Computed values

Task: estimate the DFT-r2SCAN result for rhombohedral TaLaMg2O6 in R-3.
Answer: calculated band gap 4.81 eV